Computed values

[r2SCAN] Al4AuAg3Ca2 in P-4m2, tetragonal: Ag–Al nearest-neighbor distance = 2.55 angstrom, Au–Al nearest-neighbor distance = 2.57 angstrom, Ca–Ag nearest-neighbor distance = 3.32 angstrom
[r2SCAN] Ni5Zn6 in Immm: real part of the dielectric constant at a wavelength of 633 nm = -8.5, imaginary part of the dielectric function at 633 nm = 13
[r2SCAN] ZnAu2Sr2 in Immm, orthorhombic: DOS at EF with SOC = 0.36 per eV per atom
[HSE06] Ba2SrNpO6 in P21/c: computed Eg = 4.4 eV